Calculated properties

reactant complex of the oxygen-transfer reaction Mo(CH2CHCHCH2)2 + N2O → MoO(CH2CHCHCH2)2 + N2 in the gas phase, spin multiplicity 3 by ωB97M-V//ωB97X-D3(BJ) (remark: not checked against measurements) -> enthalpy change from the free reactants at 298 K -37.1 kJ/mol
reactant complex of the gas-phase protolysis MoCp2Cl2 + HCOOH → Mo(HCOO)Cp2Cl + HCl, multiplicity: singlet by PW6B95-D3(BJ)//ωB97X-D3(BJ) (remark: not checked against measurements) -> enthalpy change from the free reactants at 298 K -52.1 kJ/mol
reactant complex of the gas-phase reaction Hf(CH3O)(MeCp)2(CH3) + cyclo[OSiH2OSiH2OSiH2] → Hf(OSiH2OSiH2OSiH2OCH3)(MeCp)2(CH3), singlet; second reactant: a molecular model of a siloxane ring of three Si; surface modeled: silica by ωB97M-V//ωB97X-D3(BJ) (remark: not checked against measurements) -> enthalpy change from the free reactants at 298 K -28.8 kJ/mol
reactant complex of the gas-phase abstraction Rh(EtCp)(chd) + Br → Rh(cyclo[C(CH2CH2)CHCHCHCH])(chd) + HBr, doublet; chd: 1,3-cyclohexadiene by PBE0-D3(BJ)//ωB97X-D3(BJ) (remark: not checked against measurements) -> enthalpy change from the free reactants at 298 K -107.2 kJ/mol
the product complex of the gas-phase reaction Ru(C2H5)Cp(CO)2 + SiH(OSiH3)3 → RuH(C2H5)(CO)2 + Si(OSiH3)3(cyclo[CHCHCHCHCH]), singlet; second reactant: a molecular model of a hydride; surface modeled: silica by PBE0-D3(BJ)//ωB97X-D3(BJ) (remark: not checked against measurements) -> enthalpy change from the free reactants at 298 K 68.0 kJ/mol
precursor complex of the gas-phase proton-transfer ligand exchange Pt(acac)2 + HN(CH3)2 → Pt(N(CH3)2)(acac) + Hacac, singlet; Hacac: acetylacetone (enol), acac: acetylacetonate by ωB97M-V//ωB97X-D3(BJ) (remark: not checked against measurements) -> enthalpy change from the free reactants at 298 K -36.0 kJ/mol
reactant complex of the gas-phase ligand exchange AlF3 + Si(CH3)3(N(CH3)2) → Al(N(CH3)2)F2 + SiF(CH3)3, multiplicity: singlet by r2SCAN-D4//ωB97X-D3(BJ) (remark: not checked against measurements) -> enthalpy change from the free reactants at 298 K -188.7 kJ/mol
intermediate species in the vapor-phase ligand exchange of MoOF4 with Al(C2H5)3 producing MoO(C2H5)F3 and Al(C2H5)2F, singlet state, after bond formation but before bond cleavage by r2SCAN-D4//ωB97X-D3(BJ) (ωB97X-V for some structures) (remark: not checked against measurements) -> enthalpy change from the free reactants at 298 K -76.5 kJ/mol
pre-reactive complex in the gas-phase reaction of TaBr5 with HN(CH3)2 forming Ta(N(CH3)2)Br4 and HBr, multiplicity: singlet by ωB97M-V//ωB97X-D3(BJ) (remark: not checked against measurements) -> enthalpy change from the free reactants at 298 K -127.0 kJ/mol
complex formed between TaI5 and GeH3 prior to the gas-phase abstraction yielding TaI4 and GeH3I, doublet state by PW6B95-D3(BJ)//ωB97X-D3(BJ) (remark: not checked against measurements; strong spin-orbit coupling is left out) -> enthalpy change from the free reactants at 298 K -36.9 kJ/mol
product complex of the gas-phase abstraction Si(CH3)3(N(CH3)2) + O → Si(CH3)3(N(CH2)(CH3)) + OH, spin multiplicity 3 by PW6B95-D3(BJ)//ωB97X-D3(BJ) (remark: not checked against measurements) -> enthalpy change from the free reactants at 298 K -80.7 kJ/mol
encounter complex in the gas-phase protolytic reaction of RhCl(PF3)2 with H2O2 yielding Rh(OOH)(PF3)2 and HCl, multiplicity: singlet by ωB97M-V//ωB97X-D3(BJ) (remark: not checked against measurements) -> enthalpy change from the free reactants at 298 K -102.6 kJ/mol
reactant complex of the gas-phase oxidative addition Ru(dmbd)(CO)2 + H2S → RuH(dmbd)(SH)(CO)2, singlet; dmbd: 2,3-dimethylbutadiene by r2SCAN-D4//ωB97X-D3(BJ) (remark: not checked against measurements) -> enthalpy change from the free reactants at 298 K -91.3 kJ/mol
the reactant complex of the gas-phase ligand exchange Sc(CH3)2Br + Al(CH3)3 → Sc(CH3)3 + Al(CH3)2Br, singlet by PBE0-D3(BJ)//ωB97X-D3(BJ) (remark: not checked against measurements) -> enthalpy change from the free reactants at 298 K -178.3 kJ/mol
PtClF5···TiCl3F product complex formed by gas-phase ligand exchange between PtF6 and TiCl4, spin multiplicity 3 by ωB97M-V//ωB97X-D3(BJ) (remark: not checked against measurements; strong spin-orbit coupling is left out) -> enthalpy change from the free reactants at 298 K -241.0 kJ/mol
reactant complex of the gas-phase ligand exchange SiH2(CH3)(N(CH3)2) + BH3 → SiH3N(CH3)2 + BH2CH3, multiplicity: singlet by PBE0-D3(BJ)//ωB97X-D3(BJ) (remark: not checked against measurements) -> enthalpy change from the free reactants at 298 K -144.2 kJ/mol
encounter complex in the gas-phase protolytic reaction of W(CH3)4(OH)2 with H2O yielding W(CH3)3(OH)3 and CH4, multiplicity: singlet by r2SCAN-D4//ωB97X-D3(BJ) (remark: not checked against measurements) -> enthalpy change from the free reactants at 298 K -24.3 kJ/mol
product-side complex along the gas-phase abstraction path from RuF5 + CH3 to RuF4 + CH3F, quintet by PBE0-D3(BJ)//ωB97X-D3(BJ) (remark: not checked against measurements) -> enthalpy change from the free reactants at 298 K -255.0 kJ/mol
the reactant complex of the gas-phase reaction CoCp2 + Si(OCH3)(OSiH3)3 → Co(CH3O)Cp + Si(OSiH3)3(cyclo[CHCHCHCHCH]), doublet; second reactant: a molecular model of a methoxy group; surface modeled: silica by ωB97M-V//ωB97X-D3(BJ) (remark: not checked against measurements) -> enthalpy change from the free reactants at 298 K -22.3 kJ/mol
the reactant complex of the gas-phase abstraction AlH(CH3)2 + Br → Al(CH3)2 + HBr, doublet by r2SCAN-D4//ωB97X-D3(BJ) (remark: not checked against measurements) -> enthalpy change from the free reactants at 298 K -154.1 kJ/mol
the reactant complex of the gas-phase protolysis WOCl4 + CH3C(O)OH → WO(CH3C(O)O)Cl3 + HCl, singlet by r2SCAN-D4//ωB97X-D3(BJ) (remark: not checked against measurements) -> enthalpy change from the free reactants at 298 K -78.0 kJ/mol
the reactant complex of the gas-phase protolysis SiH2I2 + HN(CH3)2 → SiH2IN(CH3)2 + HI, singlet by PW6B95-D3(BJ)//ωB97X-D3(BJ) (remark: not checked against measurements) -> enthalpy change from the free reactants at 298 K -32.8 kJ/mol
reactant complex of the gas-phase protolysis CuI + CH3CH(CH3)OH → Cu(CH3CH(CH3)O) + HI, multiplicity: singlet by PW6B95-D3(BJ)//ωB97X-D3(BJ) (remark: not checked against measurements) -> enthalpy change from the free reactants at 298 K -113.3 kJ/mol
reactant complex of the gas-phase abstraction Rh(Me-amd)(CO)2 + Br → Rh(CH3NC(CH2)NCH3)(CO)2 + HBr, doublet; Me-amd: N,N'-dimethylacetamidinate by PBE0-D3(BJ)//ωB97X-D3(BJ) (remark: not checked against measurements) -> enthalpy change from the free reactants at 298 K -143.3 kJ/mol
the product complex of the gas-phase ligand exchange Ni(CH2CHCH2)2 + SiCl(CH3)3 → Ni(CH2CHCH2)Cl + Si(CH2CHCH2)(CH3)3, singlet by ωB97M-V//ωB97X-D3(BJ) (remark: not checked against measurements) -> enthalpy change from the free reactants at 298 K -10.7 kJ/mol
product complex of the gas-phase protolysis YCp3 + HI → YCp2I + CpH, multiplicity: singlet by PW6B95-D3(BJ)//ωB97X-D3(BJ) (remark: not checked against measurements) -> enthalpy change from the free reactants at 298 K -104.5 kJ/mol
encounter complex in the gas-phase protolytic reaction of AlF3 with CH3SH yielding Al(CH3S)F2 and HF, multiplicity: singlet by ωB97M-V//ωB97X-D3(BJ) (remark: not checked against measurements) -> enthalpy change from the free reactants at 298 K -103.8 kJ/mol
reactant complex of the gas-phase ligand exchange Co(Me-amd)2 + Zn(C2H5)2 → Co(Me-amd)(C2H5) + Zn(Me-amd)(C2H5), quartet; Me-amd: N,N'-dimethylacetamidinate by ωB97M-V//ωB97X-D3(BJ) (remark: not checked against measurements) -> enthalpy change from the free reactants at 298 K -58.1 kJ/mol
pre-reactive complex in the gas-phase reaction of HfF4 with CH3C(O)OH forming Hf(CH3C(O)O)F3 and HF, multiplicity: singlet by PBE0-D3(BJ)//ωB97X-D3(BJ) (remark: not checked against measurements) -> enthalpy change from the free reactants at 298 K -103.1 kJ/mol
exit-channel complex of the gas-phase Al(CH3)2Cl + Si2Cl6 → Al(SiCl3)(CH3)2 + SiCl4 silylation, multiplicity: singlet by PW6B95-D3(BJ)//ωB97X-D3(BJ) (remark: not checked against measurements) -> enthalpy change from the free reactants at 298 K 31.1 kJ/mol
complex between the products Pt(PH2)F5 and HF of the gas-phase PtF6 + PH3 protolysis, spin multiplicity 3 by ωB97M-V//ωB97X-D3(BJ) (remark: not checked against measurements; strong spin-orbit coupling is left out) -> enthalpy change from the free reactants at 298 K -284.6 kJ/mol
TaH4(CH3O)···AlH2(CH3O) product complex formed by gas-phase ligand exchange between TaH3(CH3O)2 and AlH3, multiplicity: singlet by PW6B95-D3(BJ)//ωB97X-D3(BJ) (remark: not checked against measurements) -> enthalpy change from the free reactants at 298 K -146.6 kJ/mol